{"formula": "Sc2Hf6Ga3C4Br", "sg": "P-6m2", "xc": "r²SCAN", "density ρ [g/cm^3]": 9.53, "decomposition energy (negative if stable) [meV atom⁻¹]": 69, "cohesive energy (E_coh) [eV/atom]": 6.33, "electronic density of states at the Fermi level N(EF) [per eV per atom]": 0.30}
{"formula": "Ni2Pt", "sg": "I4/mmm", "xc": "r²SCAN", "net magnetic moment μ [Bohr magnetons per atom]": 0.61}
{"formula": "LiZnVO4", "sg": "R3", "xc": "r²SCAN", "ΔHf [eV/atom]": -2.33}
{"formula": "Y4Bi4Sn6RuWO28", "sg": "P1", "xc": "r2SCANh", "theoretical electronic band gap [eV]": 1.64}
{"formula": "Ba2Cu3O6", "sg": "P4212", "xc": "HSE", "theoretical direct gap Eg^dir [eV]": 1.86}
{"formula": "actinium phosphide", "sg": "Fm-3m", "xc": "HSE", "ΔHf [eV/atom]": -1.70}
{"formula": "KCa2Mo2O8(OH)·H2O", "sg": "Cm", "xc": "r²SCAN", "net magnetic moment μ [Bohr magnetons per atom]": 0.00}
{"formula": "TiCoAs", "sg": "Pnma", "xc": "r²SCAN", "net magnetic moment μ [Bohr magnetons per atom]": 0.00}
{"formula": "LaAsTe", "sg": "Pnma", "xc": "r2SCAN+rVV10", "theoretical electronic band gap [eV]": 0.21}
{"formula": "CsMoReO7", "sg": "Cc", "xc": "r2SCAN+U+rVV10", "ΔHf [eV/atom]": -1.97}
{"formula": "Ta2FeOsAl2", "sg": "C2/m", "xc": "r2SCAN, from the Fermi surface", "⟨ħω_p⟩ [eV]": 3.77}
{"formula": "Hf3GeB4", "sg": "P-6m2", "xc": "r²SCAN", "net magnetic moment μ [Bohr magnetons per atom]": 0.00}
{"formula": "NbVCo2Si2", "sg": "P-4m2", "xc": "r²SCAN", "ΔHf [eV/atom]": -0.56}
{"formula": "Zn2Ni(BF4)2F6", "sg": "P-3", "xc": "HSE", "theoretical direct gap Eg^dir [eV]": 3.49}
{"formula": "ScRe3N6", "sg": "Cm", "xc": "r²SCAN", "V/N [A^3/atom]": 11.5}
{"formula": "TiBrCl", "sg": "R3m", "xc": "HSE06+D3", "theoretical electronic band gap [eV]": 2.38}